Relaxed structures from a DFT study of Si on In's site at the In core of the perfect 60° dislocation in InP (F-43m)

They can include metastable forms and reference structures, such as a clean host or a free molecule. Learned potentials proposed many of the starting structures, and made any amorphous part.

The defect in the dipole's cell (In287P288Si, charge +1), relaxed in r2SCAN:
576
Lattice="19.6787 -20.5315 -0.9592 23.5939 20.5315 0.4259 0 0 16.707" pbc="T T T"
P 23.937 -3.845 -0.063
In 19.049 -2.981 -0.068
In 26.346 -2.988 -0.061
P 16.708 -3.891 0.04
P 21.715 -7.255 0.124
P 29.092 -7.188 0.135
In 24.121 -6.407 0.09
P 31.578 -3.566 0.087
P 21.505 -17.534 0.214
In 23.968 -16.661 0.206
P 24.136 -14.093 0.225
In 26.583 -13.26 0.229
P 26.643 -10.671 0.191
In 21.782 -9.816 0.2
In 29.078 -9.806 0.215
In 16.9 -6.431 0.208
In 31.518 -6.229 0.191
P 11.419 -0.635 0.239
In 16.815 -16.677 0.271
P 16.953 -14.126 0.34
In 19.352 -13.239 0.265
P 19.381 -10.684 0.262
In 14.604 -9.875 0.4
P 14.542 -7.343 0.41
In 34.2 -2.905 0.408
P 12.215 -10.763 0.537
In 12.062 -3.087 0.455
In 9.829 -6.619 0.644
P 42.139 -0.469 0.589
In 37.496 0.421 0.617
P 35.023 -0.422 0.701
P 7.417 -7.344 0.769
P 9.804 -4.133 0.804
P 38.006 2.946 0.774
In 5.358 -2.94 0.934
In 35.852 7.253 0.891
Si 33.421 4.074 0.979
P 33.441 6.335 1.003
P 6.037 -0.454 1.144
In 1.32 0.464 1.109
P 31.296 3.302 1.057
In 31.018 10.676 1.108
In 8.571 0.381 1.165
P 9.209 2.896 1.194
In 28.646 7.364 1.171
P 28.618 9.881 1.208
In 11.793 3.604 1.276
P 11.773 6.253 1.254
P 26.308 6.425 1.299
In 14.187 7.207 1.317
P 14.208 9.826 1.255
P 21.485 9.813 1.34
In 16.643 10.674 1.323
In 23.881 10.693 1.306
P 23.951 13.249 1.347
P 16.724 13.262 1.327
In 26.345 14.151 1.299
P 16.858 2.954 1.439
In 26.453 3.885 1.352
P 19.114 6.39 1.378
In 21.517 7.251 1.365
In 19.173 14.089 1.368
P 19.403 16.653 1.439
P 26.544 16.698 1.397
In 21.863 17.542 1.442
P 14.921 -0.56 1.466
P 24.119 2.961 1.462
In 19.264 3.824 1.467
In 17.261 0.402 1.628
P 22.166 -0.462 1.716
P 29.354 -0.37 1.687
In 24.527 0.428 1.702
P 20.284 -3.849 2.04
In 22.664 -2.988 1.999
In 31.454 0.901 1.99
P 27.694 -3.78 2.064
In 15.501 -3.008 2.109
In 30.135 -2.872 2.111
P 25.383 -7.235 2.19
In 20.49 -6.399 2.205
In 27.805 -6.368 2.206
In 20.349 -16.66 2.31
P 20.524 -14.102 2.348
In 22.944 -13.232 2.314
P 22.995 -10.665 2.29
P 30.278 -10.725 2.316
In 25.418 -9.814 2.272
P 18.111 -7.274 2.296
P 32.731 -7.16 2.303
P 17.923 -17.571 2.356
In 15.821 -13.225 2.438
In 18.192 -9.818 2.353
P 15.807 -10.693 2.476
In 13.364 -6.485 2.51
In 35.201 -6.386 2.455
P 13.222 -3.966 2.52
P 35.39 -3.801 2.509
In 11.053 -9.916 2.643
In 37.913 -2.999 2.572
P 11.017 -7.413 2.712
P 38.568 -0.491 2.707
In 41.022 0.428 2.684
In 34.062 0.717 2.785
P 34.462 3.273 2.82
In 36.926 3.95 2.829
In 6.289 -6.449 2.876
In 8.775 -3.178 2.921
P 6.375 -3.916 3.004
P 37.02 6.461 2.971
In 32.263 7.321 3.104
P 2.443 -0.43 3.196
In 4.916 0.458 3.228
In 29.955 4.072 3.176
P 29.861 6.566 3.245
P 32.235 9.835 3.156
P 9.525 -0.737 3.284
P 5.471 2.989 3.253
In 7.985 3.793 3.278
P 8.103 6.38 3.281
In 10.568 7.183 3.329
In 13.004 10.743 3.328
In 27.442 10.729 3.311
In 13.555 0.255 3.429
P 13.137 2.838 3.387
P 27.689 3.017 3.423
P 15.451 6.369 3.422
In 25.109 7.285 3.394
P 17.86 9.814 3.418
P 25.067 9.832 3.389
In 20.281 10.666 3.431
P 27.482 13.263 3.375
In 22.781 14.111 3.445
In 15.553 3.781 3.496
In 22.9 3.842 3.538
P 22.735 6.396 3.456
In 17.872 7.235 3.458
P 20.363 13.232 3.455
P 23.009 16.668 3.524
In 25.432 17.587 3.498
P 20.521 2.969 3.574
In 28.088 0.503 3.75
P 18.544 -0.457 3.759
P 25.773 -0.465 3.821
In 20.916 0.425 3.769
P 23.939 -3.844 4.112
In 19.054 -2.973 4.108
In 26.348 -2.986 4.118
P 16.713 -3.879 4.216
P 21.715 -7.255 4.299
P 29.093 -7.185 4.311
In 24.121 -6.406 4.266
P 31.577 -3.556 4.264
P 21.503 -17.535 4.394
In 16.766 -16.678 4.435
In 23.967 -16.662 4.384
P 24.136 -14.094 4.402
In 26.583 -13.259 4.405
In 19.346 -13.241 4.44
P 19.378 -10.685 4.437
P 26.644 -10.671 4.367
In 21.78 -9.816 4.376
In 29.079 -9.804 4.39
In 16.912 -6.415 4.385
In 31.519 -6.222 4.365
P 11.419 -0.636 4.417
P 16.946 -14.127 4.516
In 14.631 -9.841 4.579
P 14.555 -7.315 4.587
In 12.063 -3.088 4.63
In 34.194 -2.861 4.577
P 12.25 -10.706 4.717
In 9.831 -6.621 4.819
P 42.134 -0.467 4.77
In 37.47 0.441 4.794
P 7.421 -7.357 4.936
P 34.982 -0.356 4.856
P 37.935 2.971 4.92
P 9.805 -4.135 4.978
In 5.358 -2.939 5.112
In 33.43 4.085 5.091
In 35.872 7.316 5.079
P 31.102 3.155 5.233
P 33.454 6.579 5.185
P 6.037 -0.454 5.322
In 8.572 0.382 5.341
In 1.316 0.463 5.288
In 31.031 10.657 5.269
P 9.209 2.897 5.372
P 11.773 6.254 5.431
In 28.655 7.357 5.36
P 14.208 9.828 5.432
P 28.625 9.875 5.381
In 11.794 3.605 5.454
In 26.469 3.879 5.516
P 26.314 6.421 5.474
In 14.187 7.208 5.495
In 21.518 7.252 5.544
P 21.486 9.814 5.519
In 16.643 10.676 5.502
In 23.883 10.694 5.486
P 23.952 13.249 5.526
P 16.724 13.265 5.506
In 19.173 14.093 5.547
In 26.346 14.151 5.477
P 14.923 -0.555 5.641
P 16.86 2.956 5.616
P 24.127 2.962 5.632
In 19.265 3.826 5.644
P 19.115 6.392 5.556
P 19.4 16.657 5.619
P 26.544 16.699 5.575
In 21.861 17.544 5.62
In 17.264 0.405 5.804
P 22.167 -0.462 5.891
P 29.317 -0.427 5.877
In 24.529 0.427 5.876
P 20.285 -3.848 6.216
P 27.679 -3.807 6.242
In 22.666 -2.988 6.175
In 31.421 0.83 6.214
In 15.503 -3.002 6.286
In 30.117 -2.904 6.293
In 25.413 -9.822 6.448
P 25.375 -7.246 6.366
In 20.493 -6.399 6.382
In 27.796 -6.386 6.383
P 17.896 -17.564 6.52
In 20.329 -16.661 6.48
P 20.518 -14.104 6.523
In 22.938 -13.236 6.489
P 22.99 -10.669 6.465
P 30.277 -10.723 6.492
In 18.196 -9.818 6.531
P 18.114 -7.273 6.472
P 32.73 -7.155 6.478
In 15.815 -13.227 6.617
In 35.197 -6.368 6.625
P 15.813 -10.693 6.654
In 13.367 -6.475 6.69
P 13.224 -3.957 6.699
P 35.381 -3.778 6.677
In 37.907 -2.986 6.748
In 11.056 -9.903 6.822
P 11.02 -7.4 6.891
P 38.549 -0.475 6.882
In 41.007 0.433 6.86
In 6.295 -6.456 7.045
In 34.047 0.7 7.018
In 8.777 -3.18 7.096
In 36.943 3.93 7.056
P 37.02 6.452 7.147
P 6.378 -3.921 7.176
P 34.546 3.181 7.162
In 29.924 4.04 7.339
In 32.26 7.377 7.293
P 2.439 -0.43 7.375
In 4.914 0.455 7.407
P 5.467 2.987 7.432
P 29.875 6.547 7.422
P 32.226 9.884 7.356
P 9.523 -0.737 7.46
In 7.982 3.792 7.456
P 8.101 6.379 7.458
In 10.567 7.184 7.506
In 13.004 10.747 7.504
In 27.45 10.725 7.485
P 27.487 13.26 7.55
In 13.558 0.258 7.605
P 13.14 2.841 7.564
P 27.654 3.008 7.617
P 15.452 6.371 7.599
P 22.738 6.394 7.632
In 17.873 7.238 7.636
In 25.114 7.279 7.57
P 17.861 9.817 7.596
P 25.074 9.828 7.564
In 20.282 10.668 7.609
P 20.363 13.235 7.634
In 22.781 14.113 7.623
P 20.525 2.969 7.749
In 15.557 3.783 7.674
In 22.905 3.84 7.711
P 23.007 16.67 7.702
In 25.431 17.588 7.676
P 18.545 -0.456 7.935
In 20.916 0.425 7.945
In 28.07 0.494 7.925
P 25.757 -0.476 8
P 23.934 -3.85 8.289
In 19.055 -2.973 8.285
In 26.343 -2.995 8.295
In 24.118 -6.411 8.443
P 16.714 -3.879 8.393
P 31.572 -3.569 8.444
P 26.64 -10.675 8.544
P 21.713 -7.258 8.477
P 29.09 -7.193 8.489
In 31.515 -6.229 8.544
P 21.484 -17.532 8.569
In 16.791 -16.678 8.632
In 23.954 -16.664 8.559
P 24.131 -14.096 8.578
In 26.58 -13.263 8.582
In 19.347 -13.24 8.619
P 19.381 -10.685 8.615
In 21.781 -9.818 8.554
In 29.076 -9.809 8.568
In 16.913 -6.415 8.561
P 11.42 -0.63 8.59
P 16.95 -14.126 8.694
In 14.631 -9.841 8.753
P 14.556 -7.315 8.764
In 12.064 -3.082 8.809
In 34.192 -2.882 8.77
P 12.252 -10.707 8.891
P 42.122 -0.46 8.947
In 9.831 -6.614 8.998
In 37.46 0.44 8.983
P 7.417 -7.336 9.123
P 34.983 -0.398 9.07
P 37.98 2.961 9.135
P 9.806 -4.128 9.158
In 35.867 7.313 9.247
In 5.363 -2.949 9.288
In 33.449 4.07 9.31
P 31.1 3.173 9.413
P 33.451 6.572 9.359
P 6.039 -0.461 9.497
In 8.571 0.379 9.518
In 1.307 0.465 9.464
P 9.21 2.895 9.547
In 28.663 7.35 9.524
In 31.021 10.684 9.463
In 11.794 3.605 9.63
P 11.773 6.254 9.607
P 14.208 9.83 9.607
P 28.626 9.871 9.56
In 26.451 3.877 9.704
P 19.118 6.391 9.732
P 26.317 6.42 9.653
In 14.187 7.21 9.67
In 21.521 7.249 9.72
P 21.49 9.812 9.694
In 16.641 10.686 9.676
In 23.888 10.69 9.66
P 23.956 13.246 9.7
P 16.718 13.278 9.68
In 19.169 14.1 9.722
In 26.351 14.149 9.652
P 26.547 16.696 9.75
P 14.924 -0.555 9.819
P 16.865 2.957 9.794
P 24.114 2.957 9.816
In 19.273 3.825 9.823
P 19.394 16.666 9.794
In 21.857 17.549 9.796
P 29.317 -0.429 10.047
In 17.265 0.405 9.981
P 22.16 -0.466 10.069
In 24.522 0.423 10.053
P 20.283 -3.851 10.394
P 27.677 -3.81 10.419
In 22.663 -2.992 10.352
In 31.415 0.844 10.367
P 25.373 -7.249 10.544
In 15.504 -3.003 10.463
In 30.115 -2.904 10.47
P 22.989 -10.671 10.644
In 25.412 -9.824 10.626
P 18.112 -7.275 10.65
In 20.491 -6.401 10.559
In 27.795 -6.389 10.56
P 17.893 -17.565 10.726
In 20.326 -16.662 10.67
P 20.517 -14.105 10.703
In 22.937 -13.237 10.668
P 30.277 -10.726 10.669
In 18.195 -9.82 10.708
P 32.73 -7.159 10.656
In 15.813 -13.229 10.792
P 15.812 -10.694 10.829
In 35.197 -6.372 10.812
In 13.368 -6.476 10.865
P 13.225 -3.958 10.876
P 35.379 -3.783 10.875
In 37.903 -2.986 10.93
In 11.056 -9.903 10.993
In 41 0.434 11.044
P 11.021 -7.4 11.068
P 38.54 -0.474 11.073
In 6.295 -6.458 11.238
In 34.03 0.696 11.207
In 36.936 3.926 11.241
In 8.776 -3.18 11.275
P 37.019 6.449 11.318
P 6.378 -3.923 11.361
P 34.54 3.177 11.412
P 2.442 -0.431 11.544
In 29.919 4.048 11.505
In 32.261 7.377 11.456
P 32.227 9.884 11.537
P 9.523 -0.738 11.639
In 4.915 0.455 11.578
P 5.468 2.987 11.601
In 7.983 3.792 11.629
P 8.101 6.378 11.634
P 29.875 6.553 11.6
P 13.138 2.839 11.74
In 10.567 7.183 11.682
In 25.116 7.278 11.746
P 25.074 9.826 11.743
In 13.003 10.744 11.682
In 27.45 10.726 11.661
P 27.486 13.26 11.729
In 13.557 0.256 11.782
P 27.655 3.008 11.8
In 15.555 3.781 11.849
P 15.451 6.37 11.775
P 22.74 6.393 11.811
In 17.872 7.237 11.809
P 17.86 9.816 11.767
In 20.282 10.667 11.781
P 20.364 13.234 11.803
In 22.782 14.112 11.794
In 25.432 17.587 11.848
P 20.531 2.969 11.932
In 22.913 3.839 11.901
P 23.009 16.668 11.873
P 18.544 -0.457 12.113
In 20.915 0.424 12.123
In 28.069 0.493 12.091
P 25.756 -0.477 12.176
P 23.932 -3.851 12.467
In 19.054 -2.974 12.462
In 26.341 -2.996 12.47
In 24.116 -6.413 12.62
P 16.714 -3.88 12.57
P 31.575 -3.568 12.621
P 21.505 -17.537 12.741
In 23.968 -16.663 12.733
P 26.642 -10.674 12.721
In 21.777 -9.82 12.731
In 29.078 -9.809 12.745
P 21.711 -7.259 12.654
P 29.091 -7.192 12.666
In 16.912 -6.416 12.738
In 31.517 -6.23 12.721
In 16.757 -16.681 12.83
P 24.135 -14.095 12.754
In 26.583 -13.262 12.758
In 19.344 -13.243 12.796
P 19.376 -10.688 12.794
P 11.42 -0.634 12.769
P 16.943 -14.13 12.872
In 14.632 -9.842 12.927
P 14.556 -7.316 12.94
In 12.063 -3.087 12.986
In 34.19 -2.863 12.962
P 12.251 -10.707 13.065
P 42.138 -0.469 13.115
In 9.83 -6.62 13.176
In 37.443 0.442 13.171
P 7.422 -7.359 13.31
P 9.805 -4.134 13.336
P 34.955 -0.355 13.293
P 37.924 2.969 13.354
In 35.872 7.316 13.414
In 5.359 -2.94 13.464
In 33.427 4.086 13.533
P 33.454 6.58 13.533
In 1.318 0.462 13.637
P 31.091 3.174 13.589
P 6.037 -0.454 13.673
In 8.57 0.381 13.695
P 9.208 2.896 13.723
In 28.655 7.361 13.692
P 28.625 9.878 13.739
In 31.033 10.654 13.658
In 11.793 3.604 13.806
P 11.772 6.253 13.783
P 26.317 6.419 13.833
In 14.187 7.208 13.847
P 14.208 9.826 13.784
In 23.883 10.693 13.834
In 26.346 14.15 13.828
In 26.487 3.877 13.902
P 19.115 6.391 13.907
In 21.517 7.251 13.894
P 21.486 9.813 13.869
In 16.643 10.674 13.851
P 23.952 13.248 13.875
P 16.725 13.261 13.855
In 19.174 14.091 13.896
P 26.544 16.698 13.926
P 14.921 -0.56 13.996
P 16.859 2.954 13.97
P 24.141 2.964 14.005
In 19.265 3.824 13.997
P 19.402 16.655 13.965
In 21.863 17.542 13.97
P 22.164 -0.463 14.247
P 29.31 -0.438 14.218
In 17.262 0.402 14.159
In 24.525 0.426 14.23
In 22.664 -2.99 14.529
In 31.393 0.847 14.539
P 20.283 -3.851 14.571
P 27.676 -3.809 14.596
In 15.501 -3.008 14.641
In 30.116 -2.912 14.643
P 25.374 -7.247 14.72
In 20.49 -6.401 14.737
In 27.795 -6.388 14.736
In 20.35 -16.661 14.835
In 22.942 -13.235 14.843
P 22.991 -10.669 14.82
P 30.277 -10.725 14.847
In 25.413 -9.822 14.802
P 18.11 -7.277 14.827
P 32.731 -7.161 14.833
P 17.927 -17.574 14.881
P 20.522 -14.104 14.877
In 18.191 -9.821 14.887
In 15.817 -13.23 14.971
P 15.805 -10.697 15.007
In 13.364 -6.484 15.043
In 35.202 -6.389 14.981
P 35.394 -3.805 15.035
P 13.222 -3.965 15.053
In 37.916 -3 15.101
In 11.055 -9.914 15.17
P 11.017 -7.411 15.247
P 38.573 -0.493 15.226
In 41.024 0.426 15.211
In 6.29 -6.45 15.406
In 33.98 0.727 15.45
P 6.375 -3.916 15.534
In 8.775 -3.179 15.451
In 36.89 3.943 15.47
P 37.014 6.456 15.492
In 32.266 7.321 15.646
P 2.443 -0.431 15.724
In 29.975 4.078 15.697
P 32.24 9.833 15.737
P 9.523 -0.737 15.814
In 4.916 0.458 15.757
P 5.471 2.989 15.781
P 34.422 3.274 15.774
In 7.985 3.793 15.808
P 8.102 6.379 15.812
P 29.862 6.572 15.776
In 27.442 10.729 15.837
P 13.137 2.838 15.917
In 10.568 7.183 15.86
In 25.109 7.284 15.919
P 17.86 9.813 15.946
P 25.067 9.831 15.917
In 13.004 10.742 15.859
P 27.483 13.263 15.905
In 13.555 0.255 15.959
P 27.716 3.023 16.006
In 15.553 3.78 16.026
P 15.451 6.369 15.952
P 22.735 6.395 15.986
In 17.872 7.235 15.987
In 20.281 10.665 15.959
P 20.363 13.231 15.982
In 22.781 14.111 15.973
In 25.432 17.587 16.026
P 20.521 2.966 16.104
In 22.9 3.84 16.069
P 23.009 16.667 16.051
P 18.542 -0.463 16.29
In 20.913 0.421 16.3
In 28.076 0.499 16.269
P 25.764 -0.468 16.353
